Calculated properties

Calculations on a vanadium-for-titanium substitution in GaIr2Ti (space group P4/mmm, no. 123) (1 in 8) with PBEsol yield a substitution energy of 1.60 eV.
With HSE06, we obtain for a sodium-for-calcium substitution (Na_Ca) in YCaSe2 (space group P4/mmm, no. 123) (1 in 8) a substitution energy of 0.56 eV.
With HSE06, we obtain for a lead-for-antimony substitution (Pb_Sb) in CuSc4C2Sb (space group P-6m2, no. 187) (1 in 4) (remark: doubtful: the cells may differ in a second way, such as a distortion that only some of them made, so their differences needn't come from the stated change) a substitution energy of 0.43 eV.
With r²SCAN, we obtain for a cadmium-for-strontium substitution (Cd_Sr) in SnSr2O4 (space group Cmce, no. 64) (1 in 8) a substitution energy of 4.45 eV.
Calculations on an oxygen-for-nitrogen substitution (O_N) (site 3 of 3) in ordered Sc0.6Al0.4N (space group R-3m, no. 166) (1 in 20) with r²SCAN yield a substitution energy of -2.63 eV.
Calculations on a cadmium-for-calcium substitution (Cd_Ca) in Sc2CaO4 (space group Cmcm, no. 63) (1 in 6) with PET-OMAD-S (machine-learned potential) yield a substitution energy of 4.34 eV.
With r²SCAN, we obtain for a cadmium-for-yttrium substitution (Cd_Y) in YB4 (space group P4/mbm, no. 127) (1 in 8) a substitution energy of 4.95 eV.
With optPBE-vdW, we obtain for a rhodium-for-titanium substitution (Rh_Ti) in InTi3N (space group Pm-3m, no. 221) (1 in 24) (remark: doubtful: it includes the strain energy of another functional's geometry) a substitution energy of 1.02 eV.
Calculations on a cobalt-for-aluminum substitution (Co_Al) (site 3 of 3) in h-Al2Ti (1 in 24) with r²SCAN yield a substitution energy of 0.82 eV.
Calculations on Ca substituting for Mg in MgLa2MnO6 (space group R-3) (1 in 4) with HSE06 (remark: doubtful: it includes the strain energy of another functional's geometry) yield a substitution energy of 0.64 eV.
With r²SCAN+D3(BJ), we obtain for a bromine-for-sulfur substitution (Br_S) (site 2 of 3) in wurtzite-stannite ZnCu2GeS4 (space group Pmn2_1, no. 31) (1 in 16) a substitution energy of 1.26 eV.
Calculations on a zirconium-for-hafnium substitution (Zr_Hf) in PtHfSr (space group P4/nmm, no. 129) (1 in 8) with r²SCAN+SOC (remark: doubtful: it includes the strain energy of another functional's geometry) yield a substitution energy of 0.02 eV.
With PET-OMat-S (machine-learned potential), we obtain for Cl substituting for Se (site 1 of 2) in Pd3CuSe6 (space group R3) (1 in 24) a substitution energy of -0.45 eV.
With HSE06, we obtain for an iridium-for-copper substitution (Ir_Cu) in anti-ReO3 Cu3N (1 in 24) (remark: doubtful: it includes the strain energy of another functional's geometry) a substitution energy of 2.19 eV.
Calculations on a gallium-for-germanium substitution (Ga_Ge) in L12 Ni3Ge (1 in 8) with LDA (remark: doubtful: it includes the strain energy of another functional's geometry) yield a substitution energy of -0.20 eV.
Calculations on a rhodium-for-sulfur substitution (Rh_S) (site 2 of 3) in TiS3 (space group P2_1/m, no. 11) (1 in 24) with r²SCAN+D3(BJ) yield a substitution energy of 1.67 eV.